First-principles data

- KBaSb (space group P63/mmc), (10-10) surface, 10.3 Å film: mTASK ionization potential 2.69 eV
- SrMg2I6 (space group C2/m), sheet, 1 layer: DFT-LDA ionization potential 6.53 eV
- WMoS$_{3}$Se (space group Pmc2$_{1}$), 2D sheet, 2 monolayers: r2SCAN+D3(BJ) (remark: doubtful) ionization potential 5.83 eV
- In$_{2}$PAs(010) (space group Pmc2$_{1}$), 14.6 Å slab: HLE17 ionization potential 6.08 eV